the gas-phase dissociative ionization e⁻ + Rh(acac) → Rh + acac⁺ (rearranged) + 2 e⁻, acac: acetylacetonato by PBE0-D3(BJ)//ωB97X-D3(BJ) (remark: not checked against measurements; a ground state's spin is unsure; an atom's spin-orbit lowering may be too small) => thermodynamic threshold (T = 0 K) 11.59 eV
CHCHCO + O → CCHCO + OH reaction with all species adsorbed on Ni(111) by RPBE//rev-vdW-DF2 => E_act vs. separately adsorbed reactants 1.39 eV
the reaction AlH2(CH3)* → AlH2* + CH3* on Al/Ir-terminated IrAl(110) by harmonic transition-state theory on rev-vdW-DF2 (remark: this method missed its lab check on barriers; a bond is so stretched that an adsorbate may be little more than its pieces; the barrier may be far too high, as the path may not begin at the reactant's lowest pose) => log10 of the forward rate constant in s⁻¹ at 200 °C -2.8, log10 of the forward rate constant in s⁻¹ at 300 °C -0.3, log10 of the forward rate constant in s⁻¹ at 400 °C 1.5, base-10 logarithm of the per-site reverse rate constant in s⁻¹ at 300 °C and unit coverages 6.0
aqueous-phase reaction between H2O and GaCl2(PH2)(H2O) forming PH3 and GaCl2(OH)(H2O), undissociated solutes at 1 mol L⁻¹ in pure water, no explicit solvent molecules by DLPNO-CCSD(T)/CBS//B3LYP-D4 plus ωB97M-V/SMD solvation (remark: checked against only a few measurements) => ΔG of reaction (25 °C) -10.5 kJ mol⁻¹
α-cristobalite SiO2(101) at a single-silanol coverage of 4.9 groups/nm², etch step (*O)3SiF + HCl(g) + NH3(g) → (*O)2SiClF + *OH + NH3(g) (HCl breaking the Si-O back bond, with NH3 as the proton's relay), 1.63 nm² surface cell by HSE06-D3(BJ)//r²SCAN+rVV10 => calculated band gap of the thin slab before the reaction step, including surface states 7.75 eV, highest occupied orbital energy of the initial slab on the absolute vacuum scale -9.15 eV, vacuum-referenced lowest unoccupied eigenvalue of the slab prior to the step -1.40 eV, calculated thin-slab band gap including surface states after the reaction step and removal of any gaseous product 7.64 eV, position of the slab's highest occupied electronic level after the step and loss of any gaseous product (vacuum level set to zero) -9.09 eV, slab LUMO energy vs. vacuum after reaction, with any gas-phase product removed -1.45 eV
the reaction Al(N(CH3)2)2(Cp)* → Al(N(CH3)2)2* + (Cp)* on Al/Ni-terminated NiAl(110) by RPBE//rev-vdW-DF2 => forward activation barrier from the adsorbed reactant 0.73 eV, transition-state energy relative to the gas-phase reactant 0.36 eV
4H-silicon carbide, carbon interstitial complexed with a nitrogen interstitial (C(i)–N(i)), 4H polytype, charge 0, spin 1/2, about C1 symmetry, nucleus: N with 1 C at 1.43 Å and 2 Si at 1.65 to 1.72 Å, part of the defect, 2.22 Å from the atom with the most spin by DD-PBE0 on HSE06 geometries (remark: this charge is never the stable one) => isotropic part of the nitrogen-14 hyperfine tensor -0.04 MHz, axial part b of the ¹⁴N hyperfine interaction (A∥ = a_iso + 2b) -0.33 MHz, Voronoi spin population of the atom 0.013 electrons
Si-doped GaN (P63mc, 2.78% of Ga sites substituted, 1.2×10²¹ cm⁻³), neutral dopants in a periodic supercell, undoped r2SCAN lattice parameters, without SOC by TASK on r²SCAN geometries (remark: not checked against measurements) => electron Fermi energy referenced to the conduction band edge 1.313 eV
the gas-phase silylation PtCl2(CO)2 + SiH2Cl2 → Pt(SiHCl2)Cl(CO)2 + HCl by r²SCAN-D4//ωB97X-D3(BJ) (remark: not checked against measurements) => ΔH_rxn at 298 K -19.1 kJ mol⁻¹
aqueous cleavage of the B-N bond of B(OH)2-NHB(NH2)2 (a cluster model of boron nitride) by water, neat H₂O, associative path, 3 added explicit H₂O by r²SCAN-D4/SMD//B3LYP-D4 (remark: this method missed its lab check) => ΔGRC relative to isolated reactants (T = 25 °C) 14.7 kJ mol⁻¹, G(first intermediate, adduct) − G(separated reactants) at 25 °C 54.7 kJ mol⁻¹, Gibbs free energy of TS2 (3 H transfers) relative to the separated reactants at 25 °C 69.0 kJ mol⁻¹, Gibbs free energy of the second intermediate (adduct) relative to the separated reactants at 25 °C 8.7 kJ mol⁻¹, free energy of the third transition state (B-N bond breaking) with respect to the isolated reactants at 25 °C 17.0 kJ mol⁻¹, ΔG of the product complex vs. separated reactants (25 °C) -16.3 kJ mol⁻¹
adsorbed layer of F atoms on Al/Rh-terminated RhAl(110), surface cell area 1.01 nm² by r²SCAN+rVV10//rev-vdW-DF2 (remark: not checked against measurements; the surface itself rearranges) => E_f per adsorbate at 9.9 nm⁻² (average, referenced to F2(g)) -3.75 eV
an adlayer of atomic C on Mo/Si-terminated tetragonal MoSi2(110), 1.25 nm² cell by rev-vdW-DF2 (remark: the surface itself rearranges; lies above a mixture of thinner and denser layers in rev-vdW-DF2; may be far too high, as forms that rebuild the surface were set aside) => work function at a coverage of 8.0 per nm² 5.13 eV, average net Bader charge on each adsorbate at 8.0 nm^-2 -1.97 e
CH2OH(ads) on Si-terminated TiSi2(111), C54 phase by optB88-vdW//rev-vdW-DF2 (remark: the same calculation in rev-vdW-DF2 missed its lab check) => formation energy relative to CH4(g), H2O(g) and H2(g) 1.11 eV
gas-phase reaction Al(CH3CH(CH3)O)Cl2 → AlHCl2 + CH3C(CH3)O by transition-state theory on CCSD(T)//PBE0-D3(BJ) with Lindemann falloff (remark: the same calculation in ωB97M-V missed its lab check on main-group rates; the saddle lies below the separated products) => common logarithm of the gas-phase rate coefficient in s⁻¹ at 300 °C, N2 pressure 100 Pa 1.3
gaseous Co(SiH3)(CO)4⁻, doublet, anion of: tetracarbonyl(silyl)cobalt by ωB97X-D3(BJ) => Hirshfeld charge on Co -0.16 e, q_Hirshfeld(SiH3) -0.23 e, lowest Hirshfeld charge on any carbonyl ligand -0.21 e, highest q_Hirshfeld among the carbonyl ligands -0.12 e, Hirshfeld spin on Co 0.45, Hirshfeld spin population (Nα − Nβ) of the SiH₃ moiety 0.04
reaction Al(N(CH3)2)(CH3)* → Al(CH3)* + N(CH3)2* on Mo(321) by RPBE//rev-vdW-DF2 (remark: this method puts whole depositions too far uphill) => reaction energy for separately adsorbed reactants and products -0.76 eV
TS of the silylation WO2Cl2(g) + SiH4(g) → WO2(SiH3)Cl(g) + HCl(g), along the singlet reaction coordinate by ωB97X-D3(BJ) => unsigned imaginary frequency νi 618 cm^-1, r(W–H) for the extra bond linking the two reactants 2.06 Å, W-H Mayer bond order (extra bond between the reactants) 0.17, net charge of the first reactant fragment from Hirshfeld population analysis -0.13 e
acid dissociation equilibrium [Ga(C3H4N2)(H2O)5]³⁺ ⇌ [Ga(C3H4N2)(OH)(H2O)4]²⁺ + H⁺ in water, ligand, in any protonation state: pyrazole by ωB97M-V/C-PCM//B3LYP-D4 with no outer waters and a literature proton hydration energy (remark: the same calculation in ωB97M-V/SMD missed its lab check) => dissociation constant (pKa, 25 °C) -10.6
bare α-Al2O3(0001), recoil ejection of Al from the surface, kick along the outward normal to the Al atom, which has 6 Al-O bonds to the surface and lies 1.01 Å below the highest atom, 1.37 nm² cell at 0 K, one trajectory after a recoil of 25.2 eV by r²SCAN molecular dynamics => force pulling the Al atom back toward the surface at 4.08 fs 6.30 eV/Å, force pulling the Al atom back toward the surface at 8.41 fs 3.05 eV/Å, force pulling the Al atom back toward the surface at 12.19 fs 4.46 eV/Å, force pulling the Al atom back toward the surface at 17 fs 6.60 eV/Å, force pulling the Al atom back toward the surface at 21.4 fs 6.37 eV/Å, force pulling the Al atom back toward the surface at 27.4 fs 4.07 eV/Å
interstitial H in amorphous In-Zn oxide (In:Zn = 1:3), 153-atom sample no. 5 by HISS (remark: a learned potential made the glass; not checked against measurements) => Ec − E(+1/-1) between the ground-state sites of the two charge states (q = -1: hydride only) -0.86 eV, (+1/-1) charge transition level below the conduction band minimum, between the most stable site of each charge state -0.51 eV
rhombohedral antimony telluride in R-3m, rhombohedral, titanium interstitial (Ti(i)) by r²SCAN+rVV10 (remark: the spin is unsure; a lower state may be missing) => N_unpaired (q = +3) 1, on-site magnetic moment of Ti in the +3 charge state, integrated over the PAW sphere 0.83 Bohr magnetons
Si–N bond cleavage by HF at Si(OH)2-NH in the Si(OH)2NH(SiH2NH)3 ring (silicon nitride cluster model) in aqueous solution, explicit solvation by 3 further H2O, 1 mol dm⁻³ etchant, by an associative mechanism by r²SCAN-D4/SMD//B3LYP-D4 (remark: this method missed its lab check; ωB97M-V's Si-N barriers are far below those from measured etch rates) => free energy of activation ΔG_act (25 °C, max. rise from reactants or any prior minimum) 42.0 kJ mol⁻¹, base-10 logarithm of the per-bond Eyring rate in s⁻¹ at 25 °C and an etchant concentration of 1 mol L⁻¹ 5.4
Pca2₁ HfO2 with 3.12% Be on cation sites, compensated by vacancies on 1.56% of O sites, zero external stress, random alloy modelled by one Hf31BeO63 SQS by r²SCAN+rVV10 (remark: not checked against measurements) => a 5.232 Å, lattice parameter b 5.032 Å, lattice parameter c 5.033 Å
amorphous InGaZnO_x (In/Ga/Zn molar ratio 5/1/6), O atom (bonded to 2 In and 1 Ga; 3.99 Å from the defect) at an O vacancy holding two H (charge 0; as two H on metals; the missing O was bonded to 1 In and 3 Zn; nearest metals Zn at 1.9 Å, Zn at 1.9 Å, In at 2.1 Å, Zn at 2.2 Å and In at 3.6 Å) by HSE06 on r²SCAN geometries (remark: such values missed their lab check; a learned potential made the glass) => C_Q (e²qQ/h) of ¹⁷O 2.80 MHz
five-coordinate site of α-AlF3(01-12), ligand transfer F* + HCOOH → HCOO* + HF, which hands HCOO to a top Al atom (originally bonded to 5 F), 1.92 nm² surface cell by transition-state theory on RPBE//r²SCAN+rVV10 (remark: r2SCAN+rVV10 missed its lab check on barriers; a lower path may exist) => log10 of the kinetic constant in s⁻¹ for the adsorbed molecule passing over the barrier at 150 °C -7.6, log10 of the kinetic constant in s⁻¹ for the adsorbed molecule passing over the barrier at 250 °C -3.8, log10 of the kinetic constant in s⁻¹ for the adsorbed molecule passing over the barrier at 350 °C -1.1
gas-phase dissociative electron attachment e⁻ + GeH2(iPr) → GeH2⁻ + iPr by CCSD(T)//ωB97X-D3(BJ) (remark: not checked against measurements) => thermodynamic threshold (T = 0 K) 0.84 eV
InMe3 adsorbed on hydroxylated rutile SnO2(110), with 4.7 terminal OH and 4.7 bridging OH per nm², molecular adsorbate, areal density 0.78 nm⁻² by HSE06-D3//r²SCAN+rVV10 (remark: not checked against measurements; depends on the slab's thickness; at best metastable, as a reacted form is lower in r2SCAN+rVV10) => adsorption energy E_ads (negative = exothermic) -0.92 eV
Ti2Ag in I4/mmm, tetragonal by RPBE + Boltzmann transport with electron-phonon scattering (remark: the same calculation in r2SCAN missed its lab check on Hall coefficients for a constant mean free path) => ordinary low-field Hall coefficient RH for B ∥ a at 295 K (negative for electrons) 1.81 ×10⁻¹⁰ m³/C, normal Hall coefficient at 295 K in a weak magnetic field parallel to c (negative for n-type conduction) 2.28 ×10⁻¹⁰ m³/C, 295 K ordinary Hall coeff. (low field, avg. over directions, − for electrons, + for holes) 1.97 ×10⁻¹⁰ m³/C, lattice-scattering-limited Hall mobility at 295 K based on averages over directions 7.5 cm²/(V s)
interstitial O2 molecule in InGaZnO4 (amorphous, 3 K/ps cooling) by HISS (remark: a learned potential made the glass; not checked against measurements, and a related check on crystals missed) => standard deviation over sites beside voids of the effective correlation energy U 0.28 eV
gallium zinc oxide (amorphous, 1 Ga per 2 Zn), Zn atom (bonded to 4 O; 3.54 Å from the defect) at interstitial H (charge -1; as H on metal; nearest metals Zn at 1.6 Å, Zn at 1.6 Å, Zn at 2.6 Å, Zn at 2.8 Å and Zn at 3.5 Å) by r²SCAN (remark: not checked against measurements; a learned potential made the glass; usually not the lowest form at this charge; includes a lasting rearrangement of the glass; without the cell's charged background, about 0.2 eV higher per unit of positive charge; with the core hole its sign may differ) => initial-state Zn 1s core-level shift (CLS) from the mean Zn binding energy in the defect-free film -0.20 eV, initial-state contribution to the Zn 1s binding energy shift, referenced to the same atom with no defect present -0.15 eV
bare W(110) surface, reaction Mo(CO)6 → Mo(CO)5* + CO* at a full inhibitor layer of pyrrole (bound by pyrrole → C4H4N* + ½ H2; 4.7 per nm²), at a gas pressure of 10 Pa, in a 1.48 nm² simulation cell by transition-state theory on rev-vdW-DF2//r²SCAN+rVV10 (remark: not checked against measurements; an unconfirmed saddle; the inhibitors move aside, over an unknown barrier; with estimated vibrations) => log10 of the site-normalized net reaction rate in s⁻¹ at 150 °C, with competing channels neglected -16.7, log10 of the site-normalized net reaction rate in s⁻¹ at 250 °C, with competing channels neglected -14.0, log10 of the site-normalized net reaction rate in s⁻¹ at 350 °C, with competing channels neglected -12.2
clean Al(110) surface after uptake of 6.7 Cl atoms/nm², 0.90 nm² surface cell by r²SCAN+rVV10 => ⟨q_Bader⟩ before modification, surface Al sites taking up 1 added Cl -0.07 e, mean net atomic charge (Bader) after modification, surface Al with 1 added Cl neighbors 0.48 e, mean interatomic distance, prior to modification, along the Al–Al back bonds that stay intact, for surface Al binding 1 added Cl 2.789 Å, average backbond length to Al after the modification for surface Al bound to 1 of the added Cl (intact backbonds only) 2.785 Å